We ran r²SCAN+rVV10 on neutral v_Mg in ordered MgTe0.75Se0.25 in P-4m2 and found that its total magnetic moment difference (cell with one vacancy minus perfect cell) is 2 μ_B.
When Cr4Sn3Ru(PO4)8 in Cm is calculated with r²SCAN+U (remark: the magnetic order is undecided), the largest atomic magnetic moment is 3.00 μ_B, the μ_0M_s is 0.29 T, the modulus of the electron spin polarization P(E_F) is 100 % and the energy by which FM order is favored over the best competing order is 1 meV per magnetic atom.
When F_i in AgZn3InS5 in P1 is calculated with the study of a defect (r²SCAN, against HSE06's band edges), the defect formation energy E_f (E_F at midgap, most favorable chemical potentials) is 0.76 eV and the ΔE_f of the interstitial (E_F at mid-gap, μ of the pure element) is -2.29 eV.
We ran r²SCAN+rVV10 on Ca2InCl5 in Cmcm and found that its volume per atom is 28.5 Å³ per atom.
We ran r²SCAN+rVV10 on Sc5Ge2Sb2 in Cmce (remark: the magnetic order is undecided) and found that its largest atomic magnetic moment is 0.10 μ_B, its μ_0M_s is 0.04 T, its modulus of the electron spin polarization P(E_F) is 29 % and its energy by which FM order is favored over the best competing order is 0.0 meV per magnetic atom.
We ran r²SCAN+U on Li4Ni2Si3O10 in C2/c and found that its total magnetic moment per atom is 0.00 Bohr magnetons per atom.
We ran r2SCAN on the (11-23) face of SnNb2(CP3O12)(PO4)3 in R3 (remark: may be polar) and found that its γ_surf is 0.98 J m-2.
When He_i in chromium diphosphide in C2/m is calculated with r2SCAN, the net cell magnetic moment change ΔM for one added He atom is 0.00 μ_B.
We ran r²SCAN+rVV10 on Hf3B4 in Immm and found that its shear elastic modulus is 207 GPa and its Young's modulus E is 475 GPa.
We ran r2SCAN on Zn3Ga2Ge3N8 in P-4 and found that its shear elastic modulus is 106 GPa and its Young's modulus E is 267 GPa.
We ran r²SCAN+rVV10 on MgCd3Se4 in I-42m and found that its shear elastic modulus is 15 GPa and its Young's modulus E is 41 GPa.
We ran r²SCAN+rVV10 on Mn2B3 in Cmcm (remark: the magnetic order is undecided) and found that its largest atomic magnetic moment is 2.33 μ_B, its μ_0M_s is 1.35 T, its modulus of the electron spin polarization P(E_F) is 8 % and its energy by which FM order is favored over the best competing order is 1 meV per magnetic atom.
When Mn10Sn3Si3 in P-62m is calculated with r2SCAN, the enthalpy of formation is -0.06 eV/atom.
We ran r2SCAN on V40BC16 in P1 (nonmagnetic calculation) and found that its volume per atom is 10.5 Å³ per atom.
We ran r2SCAN on the (210) face of Nb3Mo in Pm-3n and found that its γ_surf is 2.35 J m-2.
When Bi3OSe3 in P63/m is calculated with r²SCAN+rVV10, the enthalpy of formation is -0.54 eV/atom.
When ordered Sr1.25Ca0.75Si in Pm is calculated with HSE06, the calculated lowest direct bandgap is 0.84 eV and the calculated band-gap energy (incl. SOC) is 0.83 eV.
When Rb3OF in C2/c is calculated with r2SCAN, the calculated bandgap is 0.74 eV.
When chalcopyrite BeGeAs2 is calculated with r²SCAN with spin-orbit coupling, the energy gap from the r2SCAN meta-GGA with spin-orbit interaction is 0.81 eV.
We ran r²SCAN+rVV10 on Sc4AlN3 in P63/mmc and found that its shear elastic modulus is 113 GPa and its Young's modulus E is 271 GPa.
We ran r2SCAN on stannite-type copper zinc silicon selenide and found that its ρ is 5.27 g/cm^3, its formation energy with respect to competing phases is 6 meV/atom and its cohesive energy (E_coh) is 3.49 eV/atom. Experimentally, Cu2ZnSiSe4 (wurtz-stannite, Pmn21) has a density of 5.242 g/cm³ (300 K, X-ray).
We ran r2SCAN on the (221) face of Cu3Au-type Ni3Pt and found that its γ_surf is 2.11 J m-2.
We ran r2SCAN on rhombohedral bismuth in R-3m and found that its enthalpy of formation is 0.00 eV/atom.
When O_i in MgGa2SiN4 in I-42m is calculated with the study of a defect in HSE06 (with r²SCAN's lattice and size correction), the donor level below the CBM (HSE06) is 3.62 eV, the HSE06 defect acceptor level above the VBM is 3.06 eV and the HSE06 energy separation between the deepest defect level and the nearest band edge is 1.13 eV.